Y3Ni2Ge4 (C2/m, No. 12)
functional: r2SCAN
absorption cross section per particle volume (C_abs/V) for a small sphere immersed in water, 400 to 700 nm: 17 μm²/μm³
absorption cross section per particle volume (C_abs/V) for a small sphere immersed in water, 700 to 1350 nm: 6.8 μm²/μm³

SrSn3Se4 (Cmmm, No. 65)
functional: r²SCAN+rVV10
absorption cross section per particle volume (C_abs/V) for a small sphere immersed in water, 400 to 700 nm: 9.4 μm²/μm³
absorption cross section per particle volume (C_abs/V) for a small sphere immersed in water, 700 to 1350 nm: 2.3 μm²/μm³

MgAu5 (P-62m, No. 189)
functional: r2SCAN
absorption cross section per particle volume (C_abs/V) for a small sphere immersed in water, 400 to 700 nm: 31 μm²/μm³
absorption cross section per particle volume (C_abs/V) for a small sphere immersed in water, 700 to 1350 nm: 2.0 μm²/μm³

ScNiPtIn (F-43m, No. 216)
functional: r2SCAN
absorption cross section per particle volume (C_abs/V) for a small sphere immersed in water, 400 to 700 nm: 22 μm²/μm³
absorption cross section per particle volume (C_abs/V) for a small sphere immersed in water, 700 to 1350 nm: 6.4 μm²/μm³

CaNi2Si (P63/mmc, No. 194)
functional: r2SCAN
absorption cross section per particle volume (C_abs/V) for a small sphere immersed in water, 400 to 700 nm: 27 μm²/μm³
absorption cross section per particle volume (C_abs/V) for a small sphere immersed in water, 700 to 1350 nm: 5.5 μm²/μm³

Zr5S8 (R-3m)
functional: r2SCAN
absorption cross section per particle volume (C_abs/V) for a small sphere immersed in water, 400 to 700 nm: 16 μm²/μm³
absorption cross section per particle volume (C_abs/V) for a small sphere immersed in water, 700 to 1350 nm: 17 μm²/μm³

Nb3AlC (Cmcm, No. 63)
functional: r2SCAN
absorption cross section per particle volume (C_abs/V) for a small sphere immersed in water, 400 to 700 nm: 13 μm²/μm³
absorption cross section per particle volume (C_abs/V) for a small sphere immersed in water, 700 to 1350 nm: 4.6 μm²/μm³

Y2RhGe2 (P4/mbm, No. 127)
functional: r2SCAN
absorption cross section per particle volume (C_abs/V) for a small sphere immersed in water, 400 to 700 nm: 13 μm²/μm³
absorption cross section per particle volume (C_abs/V) for a small sphere immersed in water, 700 to 1350 nm: 5.3 μm²/μm³

HfRuB4 (Cmmm, No. 65)
functional: r2SCAN
absorption cross section per particle volume (C_abs/V) for a small sphere immersed in water, 400 to 700 nm: 12 μm²/μm³
absorption cross section per particle volume (C_abs/V) for a small sphere immersed in water, 700 to 1350 nm: 5.2 μm²/μm³

Ba3Pd7Cu2 (R-3m)
functional: r2SCAN
absorption cross section per particle volume (C_abs/V) for a small sphere immersed in water, 400 to 700 nm: 15 μm²/μm³
absorption cross section per particle volume (C_abs/V) for a small sphere immersed in water, 700 to 1350 nm: 3.2 μm²/μm³

LaCrC (P4/nmm, No. 129)
functional: r²SCAN+rVV10
absorption cross section per particle volume (C_abs/V) for a small sphere immersed in water, 400 to 700 nm: 17 μm²/μm³
absorption cross section per particle volume (C_abs/V) for a small sphere immersed in water, 700 to 1350 nm: 6.9 μm²/μm³

Y4Ni3Ga (Pmm2)
functional: r2SCAN
absorption cross section per particle volume (C_abs/V) for a small sphere immersed in water, 400 to 700 nm: 20 μm²/μm³
absorption cross section per particle volume (C_abs/V) for a small sphere immersed in water, 700 to 1350 nm: 5.3 μm²/μm³

SrScZn4 (P6/mmm, No. 191)
functional: r2SCAN
absorption cross section per particle volume (C_abs/V) for a small sphere immersed in water, 400 to 700 nm: 21 μm²/μm³
absorption cross section per particle volume (C_abs/V) for a small sphere immersed in water, 700 to 1350 nm: 4.7 μm²/μm³

YCu4In6 (I-42m, No. 121)
functional: r2SCAN
absorption cross section per particle volume (C_abs/V) for a small sphere immersed in water, 400 to 700 nm: 11 μm²/μm³
absorption cross section per particle volume (C_abs/V) for a small sphere immersed in water, 700 to 1350 nm: 3.5 μm²/μm³

Y3Mg3PtCuZn (P-6)
functional: r2SCAN
absorption cross section per particle volume (C_abs/V) for a small sphere immersed in water, 400 to 700 nm: 24 μm²/μm³
absorption cross section per particle volume (C_abs/V) for a small sphere immersed in water, 700 to 1350 nm: 5.3 μm²/μm³

CaZn10Al2 (Fmmm, No. 69)
functional: r2SCAN
absorption cross section per particle volume (C_abs/V) for a small sphere immersed in water, 400 to 700 nm: 7.0 μm²/μm³
absorption cross section per particle volume (C_abs/V) for a small sphere immersed in water, 700 to 1350 nm: 2.3 μm²/μm³

HfCr4Al (F-43m, No. 216)
functional: r2SCAN
absorption cross section per particle volume (C_abs/V) for a small sphere immersed in water, 400 to 700 nm: 12 μm²/μm³
absorption cross section per particle volume (C_abs/V) for a small sphere immersed in water, 700 to 1350 nm: 4.7 μm²/μm³

Ca4Zn2In (R-3m)
functional: r2SCAN
absorption cross section per particle volume (C_abs/V) for a small sphere immersed in water, 400 to 700 nm: 35 μm²/μm³
absorption cross section per particle volume (C_abs/V) for a small sphere immersed in water, 700 to 1350 nm: 4.7 μm²/μm³

WFeNiIr (I-4m2)
functional: r2SCAN
absorption cross section per particle volume (C_abs/V) for a small sphere immersed in water, 400 to 700 nm: 8.2 μm²/μm³
absorption cross section per particle volume (C_abs/V) for a small sphere immersed in water, 700 to 1350 nm: 3.2 μm²/μm³

LaSi3 (Cmcm, No. 63)
functional: r2SCAN
absorption cross section per particle volume (C_abs/V) for a small sphere immersed in water, 400 to 700 nm: 15 μm²/μm³
absorption cross section per particle volume (C_abs/V) for a small sphere immersed in water, 700 to 1350 nm: 4.1 μm²/μm³

Sr2Pt4ZnSn3 (P-4m2, No. 115)
functional: r2SCAN
absorption cross section per particle volume (C_abs/V) for a small sphere immersed in water, 400 to 700 nm: 27 μm²/μm³
absorption cross section per particle volume (C_abs/V) for a small sphere immersed in water, 700 to 1350 nm: 6.3 μm²/μm³

Ca3Pt4Cd8 (Fm-3m)
functional: r2SCAN
absorption cross section per particle volume (C_abs/V) for a small sphere immersed in water, 400 to 700 nm: 29 μm²/μm³
absorption cross section per particle volume (C_abs/V) for a small sphere immersed in water, 700 to 1350 nm: 4.7 μm²/μm³

YSc4Pd5 (P4/mmm, No. 123)
functional: r2SCAN
absorption cross section per particle volume (C_abs/V) for a small sphere immersed in water, 400 to 700 nm: 32 μm²/μm³
absorption cross section per particle volume (C_abs/V) for a small sphere immersed in water, 700 to 1350 nm: 5.9 μm²/μm³

Pt8Sn (I4/mmm, No. 139)
functional: r2SCAN
absorption cross section per particle volume (C_abs/V) for a small sphere immersed in water, 400 to 700 nm: 15 μm²/μm³
absorption cross section per particle volume (C_abs/V) for a small sphere immersed in water, 700 to 1350 nm: 3.5 μm²/μm³